A substitutional Ni impurity in diamond (C) (charge +1, spin 1/2, about C2v symmetry, nucleus: C with 4 C at 1.47 to 1.55 Å, 2.59 Å from the atom with the most spin, mean of 2 alike) was studied in r2SCAN on HSE06 geometries (remark: in a test radical the isotropic part was over 25% off the all-electron value), where its isotropic ¹³C hyperfine coupling constant equals -5.08 MHz and its anisotropic ¹³C HFC A_aniso (A∥ = A_iso + 2A_aniso) equals 2.39 MHz.
Within transition-state theory on r2SCAN+rVV10, the reaction O-CrO2Cl* + H2O → O-CrO2(OH)* + HCl (co-reactant's ligand exchange; following O-H* + CrO2Cl2 → O-CrO2Cl* + HCl; the grafted Cr is bonded to one O of the surface) on α-cristobalite SiO₂(101) with 4.9 single Si-OH groups per nm² (surface cell area 1.63 nm²) (remark: this method missed its lab check on barriers; the products lie above the transition state) is found to have a log10 k (s⁻¹) for barrier crossing from the adsorbed state, 300 °C of 6.3 and a log10 k (s⁻¹) for barrier crossing from the adsorbed state, 400 °C of 7.4.
Zn on Hf's site in HfZrO4 (Pc) (net spin 1 μB at charge -1 and 0 μB at charge -2) was studied in HISS (remark: one charge is never the lowest (negative U); this method missed its lab check), where its (-1/-2) level relative to the valence band maximum equals 1.60 eV and its (-1/-2) level's depth below the conduction band minimum equals 4.89 eV.
Within HSE06, the Hf–Li complex (Hf_In–Li_Zn) in InGaZnO₄ (P2/m) (Ga and Zn ordered in rows, charge +1, spin 1/2, on the In site with 6 O at a mean 2.19 Å, about C1 symmetry, nucleus: Zn with 4 O at 1.93 to 1.98 Å, 2.52 Å from the atom with the most spin) (remark: the isotropic part lacks core polarization) is found to have a ⁶⁷Zn A-tensor principal value closest to zero of -13.7 MHz, a ⁶⁷Zn HFC tensor eigenvalue of intermediate magnitude of -19.1 MHz and a ⁶⁷Zn A-tensor principal value (largest by magnitude) of -19.7 MHz.
HF/HCl etching of the Si–O bond of Si(OH)₂–O in the cyclic cluster Si(OH)₂O(SiH₂O)₂ modelling strained SiO₂, in aqueous solution (reactants plus 3 explicit H2O, preformed etchant complex conc. 1 M, associative mechanism) was studied in r2SCAN-D4/SMD//B3LYP-D4 (remark: this method missed its lab check), where its Gibbs free energy barrier at 25 °C (largest rise from the reactants or any preceding minimum) equals 55.4 kJ mol⁻¹ and its log10 of the pseudo-first-order Eyring rate constant per bond in s⁻¹ at 25 °C and 1 mol/L preassociated etchant equals 3.1.
A substitutional P impurity at the In site in ordered In₀.₂₅Al₀.₇₅As (P4̄3m) (chemically ordered alloy) was studied in HSE06, where its nearest-neighbour distance d_NN of P (neighbour: As), charge -1 equals 2.41 Å and its magnitude of the P displacement from its lattice site for defect charge -1 equals 1.14 Å.
Within HSE06, the Zn–Zn complex (Zn_In–Zn_In) in c-In₂O₃ (ground-state configuration in each charge state) (remark: not checked against measurements) is found to have a minimum principal component of the elastic dipole tensor for q = 0 (positive = expansive) of -11.8 eV, an intermediate principal elastic dipole component, charge 0 (sign convention: positive = expansive) of -6.0 eV and a highest principal component of the elastic dipole tensor, P_max (charge state 0, positive for expansion of the host) of -1.0 eV.
Within PBEsol on r2SCAN geometries, a substitutional Sn impurity at the Al site in Ti₂AlN (P6₃/mmc) (remark: not checked against measurements) is found to have a Sn impurity formation energy, referenced to bulk Sn and bulk Al of -0.06 eV.